Calculated properties

| crystal | symmetry | method | energy of formation [eV per atom] |
|---|---|---|---|
| LiBeN | P21/c | PBE | -0.82 |